Computed values

With HSE06 on r2SCAN geometries, we obtain for an O atom (bonded to 2 Ga and 1 Zn; 3.10 Å from the defect) at an O vacancy holding two H (charge +2; as one H on metal and a hydroxyl; the missing O was bonded to 3 Ga; nearest metals Ga at 1.6 Å, Ga at 2.0 Å, Ga at 2.7 Å, Ga at 3.4 Å and Ga at 3.4 Å) in amorphous gallium-zinc oxide (2:1 Ga:Zn) (remark: such values missed their lab check; a learned potential made the glass; includes a lasting rearrangement of the glass) an electric quadrupole coupling constant C_Q of the O-17 nucleus of 5.87 MHz. Calculations on the gas-phase reaction SiHMe3 + HF → SiMe3F + H2 with transition-state theory on ωB97M-V//PBE0-D3(BJ) (remark: not checked against measurements; the barrier from the reactants' complex may be much higher) yield a log10 of the rate per molecule in s⁻¹ at a co-reactant partial pressure of 100 Pa and 200 °C of -9.4, a log10 of the rate per molecule in s⁻¹ at a co-reactant partial pressure of 100 Pa and 300 °C of -7.2 and a log10 of the rate per molecule in s⁻¹ at a co-reactant partial pressure of 100 Pa and 400 °C of -5.6. Calculations on the band of the bend of OH bonded to two Al (the 3rd highest in wavenumber of 4 such; 2 modes per cell) at the reacting site after the step O-H* + Hf(MeCp)2Me(OMe) → O-Hf(MeCp)2(OMe)* + CH4 on hydroxylated α-Al<sub>2</sub>O<sub>3</sub>(0001) (15.3 bridging OH/nm²) (computational cell 1.4 nm² in area) with PBEsol (remark: not checked against measurements; the product may have lower forms; less sure, as it couples to atoms that were held) yield a surface-normal component of the infrared intensity per cell of 53 km/mol. Calculations on a native aluminum interstitial in AlPd (space group P2<sub>1</sub>3) with r2SCAN + dilute-defect thermodynamics (remark: not checked against measurements) yield an effective E<sub>f</sub> of the defect in stoichiometric material at low T of 3.87 eV. With HSE06 on r2SCAN geometries, we obtain for a Ga atom (bonded to 4 O at 1.80 to 1.89 Å) (the higher in coupling of 2 such) in amorphous InGaZnO4 of low density (5.24 g/cm³) (defect-free, quenched sample 2) (remark: such values missed their lab check; a learned potential made the glass) a ⁷¹Ga NMR quadrupolar coupling parameter C_Q of 29.1 MHz. With RPBE + a wind-force scattering model, we obtain for the impurity-diffusion jump of one zinc atom into a neighboring aluminum vacancy in Al (space group Fm-3m) (hop length 2.83 Å, hop vector (0, 0.5, 0.5) in units of the lattice vectors a, b, c) (remark: the same calculation in r2SCAN missed its lab check) an electron-wind coefficient K = Z*<sub>wind</sub> ρ for current along the jump (negative for a push along the electron flow) of -73 uOhm cm. Calculations on the reaction of adsorbed cyclo[C(C(C)(CH<sub>3</sub>))CHCHC(CH<sub>2</sub>)CHCH] with adsorbed O to adsorbed cyclo[C(C(C)(CH<sub>3</sub>))CHCC(CH<sub>2</sub>)CHCH] and OH on Ru(0001) with harmonic transition-state theory on optB88-vdW//rev-vdW-DF2 (remark: the same calculation in rev-vdW-DF2 missed its lab check on barriers) yield a lg(k<sub>f</sub>/s⁻¹) at 200 °C, site-normalised, unit coverages of -5.4, a lg(k<sub>f</sub>/s⁻¹) at 300 °C, site-normalised, unit coverages of -2.1, a lg(k<sub>f</sub>/s⁻¹) at 400 °C, site-normalised, unit coverages of 0.2 and a common logarithm of the rate constant of the back reaction in s⁻¹ per site, at 300 °C and unit coverages of 6.7. With harmonic transition-state theory on r2SCAN+rVV10//rev-vdW-DF2, we obtain for SiH<sub>2</sub>F(ads) → SiHF(ads) + H(ads) on the Mo(111) surface (remark: the same calculation in rev-vdW-DF2 missed its lab check on barriers) a lg(k<sub>fwd</sub>/s⁻¹) at 200 °C of 10.6, a lg(k<sub>fwd</sub>/s⁻¹) at 300 °C of 11.1, a lg(k<sub>fwd</sub>/s⁻¹) at 400 °C of 11.4 and a common logarithm of the rate constant of the back reaction in s⁻¹ per site, at 300 °C and unit coverages of 9.0. Calculations on atomic Cl adsorbed on bare bixbyite In2O3(111) (coverage of 0.56 × 10¹⁴ cm⁻²) with r2SCAN+rVV10 yield a surface deformation energy of 1.21 eV, an adsorbate-surface interaction energy E<sub>int</sub> at the adsorbed geometry of -3.33 eV, a nonlocal correlation contribution to the adsorption energy (dispersion) of -0.17 eV, an adsorption-induced change in zero-point energy of 0.03 eV and a largest harmonic wavenumber of the adsorbed species of 226 1/cm. With r2SCAN-D4//ωB97X-D3(BJ), we obtain for F⁻ formation via the gas-phase ion-pair process HfF + e → F⁻ + Hf⁺ + e (remark: not checked against measurements; includes a large, rough spin-orbit shift; an atom's spin-orbit lowering may be too small) a thermochemical reaction threshold ΔE(0 K) of 10.16 eV. With PBE0-D3(BJ)/SMD//B3LYP-D4, we obtain for H<sub>3</sub>O⁺-assisted hydrolysis of Si(OH)<sub>3</sub>–OSi(OH)<sub>3</sub> (a cluster mimicking SiO<sub>2</sub>) at the Si–O bond in water (associative pathway, 4 additional explicit waters, etchant concentration 1 mol/L) (remark: this method missed its lab check; probably too high, as the hydronium must stay beside the bond) a ΔG‡ at 25 °C (maximum rise in G from the reactants or any prior minimum) of 82.0 kJ mol⁻¹ and a log10 of the pseudo-first-order Eyring rate constant per bond in s⁻¹ at 25 °C and 1 mol/L etchant of -1.6. With r2SCAN+rVV10//rev-vdW-DF2, we obtain for the reaction Ir(MeCp)(cod)* → Ir(cyclo[CCH2CH2CHCHCH2CH2CH])(MeCp)* + H* on Ir(111) precovered with 5.6 NH per nm² (1.61 nm² cell, cod: 1,5-cyclooctadiene) (remark: the same calculation in rev-vdW-DF2 missed its lab check on clean surfaces' barriers; the layer has a lower arrangement that the search missed; the search may have missed a lower arrangement of the layer; it binds differently on the clean surface; the clean surface's value is doubtful) a change in transition-state energy from the clean surface, with both energies relative to the gas of 1.17 eV. Calculations on polar orthorhombic (Pca21) HfO<sub>2</sub> with Mg on 3.12% of the cation sites and compensating vacancies on 1.56% of the O sites (epitaxially strained to the (001) plane of the polar phase at 0% biaxial strain, in its own lowest-energy orientation, single Hf<sub>31</sub>MgO<sub>63</sub> SQS) with PBEsol (remark: not checked against measurements) yield a ΔE vs. polar Pca21 film of 0.0 meV per formula unit. Calculations on gaseous RhCp(PF3) (name: (cyclopentadienyl)(trifluorophosphine)rhodium) with r2SCAN-D4//ωB97X-D3(BJ) (remark: not checked against measurements; a ground state's spin is unsure) yield a vertical ionization potential of 6.96 eV, an IE_ad of 6.72 eV, an electron affinity (vertical) of 1.35 eV and an adiabatic electron affinity of 1.87 eV. With PBEsol, we obtain for α-PbO2-type TiO2 with 4 Ce for Ti in 8 formula units (one quasi-random cell, stress-free) (remark: the same calculation in r2SCAN+rVV10 missed its lab check; the rutile cell is partly reconstructed; the α-PbO2-type cell is probably only metastable; the α-PbO2-type cell is partly reconstructed; these methods wrongly put other TiO2 phases below rutile; the α-PbO2-type cell's phonons weren't tested) an energy relative to rutile of -135.5 meV per formula unit. With G0W0@r2SCAN on r2SCAN+rVV10 geometries, we obtain for wz-GaN ((0001) film, +1% epitaxial strain) (remark: the same calculation in HSE06 missed its lab check) a computed energy band gap of 3.46 eV. Calculations on polar orthorhombic (Pca21) Hf0.5Zr0.5O2 with Gd on 12.5% of the cation sites and Nb on 12.5% of the cation sites (stress-free, one quasi-random Hf12Zr12Gd4Nb4O64 cell, uniform polarization reversal through the tetragonal structure) with r2SCAN+rVV10 yield a mean anion displacement between the two polarization states, relative to the cations of 0.566 Å and an average effective charge carried by an anion during switching of -1.98 e. Calculations on the reaction [C4H9S]* + Hf(OtBu)4 → OtBu* + [C4H9S]Hf(OtBu)3* (Hf(OtBu)4 = tetrakis(tert-butoxo)hafnium) at a full inhibitor layer of butanethiol (bound by BuSH → C4H9S* + ½ H2; 6.1 per nm²), less one molecule per cell, on bare copper(111) (1.48 nm² of surface per supercell) with rev-vdW-DF2//r2SCAN+rVV10 (remark: not checked against measurements; a product has no bond to the surface, and might desorb; a surface atom is drawn up, over an unknown barrier; the separated products may be too high) yield a reaction energy from the separated reactants to the separated products of 3.98 eV. With r2SCAN-D4//ωB97X-D3(BJ), we obtain for the gas-phase oxidative addition Rh(C2H4)2(acac) + SiH4 → RhH(C2H4)2(SiH3)(acac) (acac: acetylacetonate) (remark: the same calculation in ωB97M-V missed its lab check on activation energies) a 298 K activation enthalpy for the singlet channel measured from the separated-reactant asymptote of 13.9 kJ mol⁻¹. Calculations on Al on Sc's site in cubic Sc2O3 (space group Ia-3) (charge 0, on the Sc site with 6 O at 2.12 Å, atom: Sc with 6 O at 2.11 to 2.13 Å, 4.9 Å from the defect) with r2SCAN ΔSCF (remark: such values missed their lab check, which had only other elements) yield a Sc 2p core-level shift relative to the same site in the perfect crystal of 0.03 eV, a Sc 2p core-level binding energy shift relative to the average over Sc sites in the perfect crystal of 0.10 eV, an initial-state component of the scandium 2p XPS chemical shift, referenced to the same crystallographic site in the defect-free host of 0.04 eV and a core-hole screening component of the scandium 2p XPS chemical shift vs. the same crystallographic site in the defect-free crystal of -0.01 eV. Calculations on a Zn atom (neighbours O at 1.82, 1.89 and 1.97 Å; nearest metal Ga at 2.81 Å; 2.3 Å from the defect) at an O vacancy (charge +2; the missing O was bonded to 4 Zn; nearest metals Zn at 2.2 Å, Zn at 2.3 Å, Zn at 2.5 Å, Zn at 2.6 Å and Zn at 2.7 Å) in amorphous oxide with a metal composition of In:Ga:Zn = 1:3:6 with LAK on r2SCAN geometries (remark: such values missed their lab check; a learned potential made the glass) yield a zinc-67 quadrupolar coupling C_Q of 52.3 MHz and an electric field gradient asymmetry parameter of 0.58. With RPBE on r2SCAN geometries, we obtain for substitutional Nb on the Rh site at the maximum of the generalized stacking fault energy (GSFE) curve for 1/6[11-2] slip on the (111) plane in Rh (space group Fm-3m) (remark: not checked against measurements) a segregation energy at the site closest to the fault plane (negative = bound) of -0.001 eV and a ΔE<sub>seg</sub> (most favorable site near the fault, negative = segregation favored) of -0.135 eV. With HSE06 (relaxed in HSE06), we obtain for O interstitial in amorphous In-Ga-Zn-O (In:Ga:Zn = 10:1:1) (peroxide site, bond lengths at q = 0: O–In 2.09 and 2.24 Å on one end, O–Zn 2.06 Å and O–In 2.14 Å on the other) (remark: a learned potential made the glass; not checked against measurements, and a related check on crystals missed; one site in one model) a charge-state transition level (0/-2) referenced to the VBM of 1.39 eV. Calculations on Gd-substituted GaN in the layered hexagonal phase, kept flat, with Gd at 8.33% cation-site occupancy (pinned to the wurtzite polymorph's (0001) surface mesh, biaxial in-plane strain of +2%, cation disorder from a single Ga<sub>44</sub>Gd<sub>4</sub>N<sub>48</sub> SQS) with PBEsol (remark: not checked against measurements) yield an a-axis lattice constant of 3.304 Å and a c-axis lattice parameter of 4.907 Å.